Simulation summary

1. the gas-phase oxidative addition MoCl4 + SiHCl3 → MoH(SiCl3)Cl4: ωB97X-D3(BJ) net atomic charge of Mo in the product from Hirshfeld population analysis 0.57 e